1. Bi3InO6 (R-3), H interstitial defect (H_i): r2SCAN with HSE06 band edges transition level above valence band (+1/-1) 2.52 eV, transition level below conduction band (+1/-1) 0.87 eV
2. 4H-silicon carbide, O-for-C substitution next to a F interstitial defect (O_C–F_i): HSE transition level above valence band (+1/0) 2.87 eV, transition level below conduction band (+1/0) 0.27 eV
3. InAlP2 (P-4m2), O on P's site: HSE transition level above valence band (+1/-1) 1.13 eV, transition level below conduction band (+1/-1) 1.14 eV
4. BaCu2Se2 (Pnma), Ni-for-Cu substitution (Ni_Cu), crystallographic site 4c, frac. coords. [0.08, 0.25, 0.46]: HSE transition level above valence band (0/-1) 1.62 eV, transition level below conduction band (0/-1) 0.07 eV
5. Mg6Se5S (C2/m), missing Se atom (v_Se), Wyckoff site 4g, x = 0, y = 0.33, z = 0: DD-RSH-CAM (remark: further charges may be stable) transition level above valence band (+2/+1) 2.44 eV, transition level below conduction band (+2/+1) 0.79 eV, transition level above valence band (+1/0) 2.55 eV, transition level below conduction band (+1/0) 0.68 eV
6. LiCuCO3 (P21/c), Pm on Cu's site: r2SCAN with HSE06 band edges (remark: further charges may be stable; 4f levels left out) transition level above valence band (+2/+1) 1.25 eV, transition level below conduction band (+2/+1) 2.32 eV, transition level above valence band (+1/0) 1.31 eV, transition level below conduction band (+1/0) 2.26 eV
7. Bi4SnS7 (P-3m1), missing S atom (v_S), Wyckoff position 2d (1/3, 2/3, 0.92): r2SCAN+rVV10 with HSE06 band edges (remark: further charges may be stable) transition level above valence band (+2/+1) 1.07 eV, transition level below conduction band (+2/+1) 0.00 eV, transition level above valence band (+1/0) 1.07 eV, transition level below conduction band (+1/0) 0.00 eV
8. CaBi2O4 (C2/c), Pb-for-Bi substitution (Pb_Bi), 8f site at (0.08, 0.26, 0.99): HSE (remark: further charges may be stable) transition level above valence band (+1/-1) 0.98 eV, transition level below conduction band (+1/-1) 2.69 eV